Simulation summary

AM05 predicts that Sn2AlCuO6 in No. 146 (remark: doubtful) has a density of states N(E) averaged over approximately E_F ± 0.2 eV of 0.151 states/eV per atom. r2SCAN+D3(BJ) gives 1T-TiSe2 in P-3m1 (+2% biaxial strain in the (0001) plane, other dimensions held) a density of states N(E) averaged over approximately E_F ± 0.2 eV of 0.199 states/eV per atom, an avg. Fermi velocity v_F of 2.607 10⁵ m/s, an elastic strain energy of 7.272 meV per atom and a mean in-plane stress σ_∥ (positive = tensile) of 2.723 GPa. DFT (PBE) gives CrMoN2 in P-3m1 (-1.5% biaxial strain in the (0001) plane) (remark: doubtful) a density of states N(E) averaged over approximately E_F ± 0.2 eV of 0.657 states/eV per atom, an avg. Fermi velocity v_F of 4.582 10⁵ m/s, an elastic strain energy of 8.633 meV per atom and a mean in-plane stress σ_∥ (positive = tensile) of -10.52 GPa. DFT (PBE) gives ReHfS2Se2 in No. 187 (+2.4% (0001) biaxial strain, out-of-plane dimension fixed) a density of states N(E) averaged over approximately E_F ± 0.2 eV of 0.390 states/eV per atom. r2SCAN meta-GGA predicts that Ge5Si2C in P3m1 has a density of states N(E) averaged over approximately E_F ± 0.2 eV of 0.058 states/eV per atom. revPBE+D3(BJ) gives delafossite AlAuO2 in No. 166 (remark: doubtful) a density of states N(E) averaged over approximately E_F ± 0.2 eV of 0.039 states/eV per atom. DFT (PBE) gives ordered NiGe0.25Si0.75 in No. 146 a density of states N(E) averaged over approximately E_F ± 0.2 eV of 0.369 states/eV per atom. DFT (PBEsol) gives NiCoVSi6 in No. 107 a density of states N(E) averaged over approximately E_F ± 0.2 eV of 0.318 states/eV per atom.